DFT results

When SnIn2Rh2 in No. 127 is calculated with r2SCAN+SOC, the DOS near EF (about ±0.2 eV) is 0.434 states/eV per atom.
When ScZrIr2 in P4/mmm is calculated with optB88-vdW, the computed VBM–CBM gap is 0.0 eV.
When neutral antisite arsenic on the boron sublattice (As_B) in Ta3B2As in No. 194 (36-atom cell, from the pure elements) is calculated with r²SCAN, the E_f is 2.3 eV.
When a neutral copper vacancy (V_Cu) in Cu2BaGeS4 in No. 152 (24-atom cell) is calculated with r²SCAN, the average outward displacement of the defect's nearest neighbors is 0.095 Å and the greatest distance moved by any host atom is 0.154 Å.
We ran r²SCAN on Ba3SiGe2O9 in R-3m and found that its incompressibility is 134 GPa.
We ran optB88-vdW on a neutral sulfur vacancy (V_S) (next to 2 Ti and 1 W) in MoWTi2S8 in No. 25 (24-atom cell) and found that its DOS near EF (about ±0.4 eV) is 0.462 states/eV per atom.
When an ultrathin sheet of InGeTe3 in No. 162 (4 layers) is calculated with SG4, the ionization potential is 5.1 eV.
We ran LDA on an ultrathin sheet of GaCrSe3 in No. 11 (2 layers) and found that its largest local magnetic moment (spin contribution) is 3.152 Bohr magnetons.
We ran rVV10 on NiPdSb4 in No. 14 and found that its volume per atom is 23 Å³/atom.
We ran WC on Cs3KV4N8 in P-4m2 and found that its energy relative to the composition-weighted average of CsVN2 and KVN2 in their Fd-3m forms is -1.050 meV/atom.
We ran GGA-PBEsol on Ti3Ir3SiGe2 in P-62m and found that its enthalpy of formation is -0.8 eV atom⁻¹.
When AgSrO2 in No. 123 is calculated with r2SCAN+rVV10, the DOS near EF (about ±0.4 eV) is 0.153 states/eV per atom.